| Formula | Symmetry | Case | Method | Remark | ΔE$_{sub}$ [eV] |
|---|---|---|---|---|---|
| wurtzite BP | - | Mn incorporated on the B sublattice, 1 out of 36 | r2SCAN+rVV10 | - | 3.23 |
| ordered TaWS$_{3.5}$Te$_{0.5}$ | No. 156 | Al incorporated on the W sublattice (next to 3 S and 3 Te), 1 out of 8 | HSE06+D3(BJ) | doubtful: it includes the strain energy of another functional's geometry | 2.09 |
| Cr3CN | Cmcm | P substituting for N, 1 in 6 | GGA-PBEsol | - | 3.00 |
| Nb$_{6}$CrGa$_{2}$ | No. 157 | Cd incorporated on the Ga sublattice, 1 out of 6 | PET-MAD-S 1.6 (machine-learned potential) | - | 2.10 |